When AlB3N3As in P3m1 is calculated with GFN1-xTB (tight binding), the density of states within about 0.2 eV of the Fermi energy is 0.058 states/eV per atom. When CrHfN4Ti2 in Pmmm is calculated with PBEsol, the density of states within about 0.2 eV of the Fermi energy is 0.386 states/eV per atom, the spin polarization ratio near the Fermi energy is -5.43 % and the maximum local spin moment is 1.782 μB. We ran PBEsol on Nb2TaTi in Pmmm and found that its density of states within about 0.2 eV of the Fermi energy is 1.623 states/eV per atom and its mean Fermi velocity ⟨vF⟩ is 4.101 10⁵ m/s. We ran r²SCAN+rVV10 on HfNbSe6Zr in P3m1 and found that its density of states within about 0.2 eV of the Fermi energy is 0.304 states/eV per atom. When Li4Mg2PbSn in R-3m (uniaxial strain ∥ [0001]: +1.5%) is calculated with r2SCAN, the density of states within about 0.2 eV of the Fermi energy is 0.206 states/eV per atom, the total energy per atom referenced to zero strain is 1.240 meV per atom and the σ_uniaxial (tensile > 0) is 1.412 GPa. When NaSb in P4/mmm is calculated with PBEsol+SOC (remark: doubtful), the density of states within about 0.2 eV of the Fermi energy is 0.303 states/eV per atom. When Bi-I is calculated with LDA (remark: doubtful), the density of states within about 0.2 eV of the Fermi energy is 0.062 states/eV per atom. When a nanosheet of Se3TeTiW (in-plane strain: +0.75%, biaxial) is calculated with PBE, the density of states within about 0.2 eV of the Fermi energy is 0.562 states/eV per atom, the total energy per atom referenced to zero strain is 1.204 meV per atom and the average in-plane stress (tensile positive) is 0.797 N/m. We ran PBEsol on Mo5W3 in Cmm2 (uniaxial strain ∥ [100]: +3.6%) and found that its density of states within about 0.2 eV of the Fermi energy is 0.630 states/eV per atom, its total energy per atom referenced to zero strain is 22.47 meV per atom and its σ_uniaxial (tensile > 0) is 13.14 GPa. We ran PBE on Ga2LaRh3 in P6/mmm ((0001) biaxial strain, ε∥ = +2%, ε⊥ = 0) (remark: doubtful: the k-mesh, or the interpolation on it, may be too coarse) and found that its density of states within about 0.2 eV of the Fermi energy is 0.570 states/eV per atom. We ran WC on IrSi2 in Fm-3m (-2.4% uniaxial strain along [001]) and found that its density of states within about 0.2 eV of the Fermi energy is 0.339 states/eV per atom and its mean Fermi velocity ⟨vF⟩ is 8.084 10⁵ m/s. We ran PBEsol on RuCoNiSi6 in I4mm (at 4.5 GPa) and found that its density of states within about 0.2 eV of the Fermi energy is 0.345 states/eV per atom.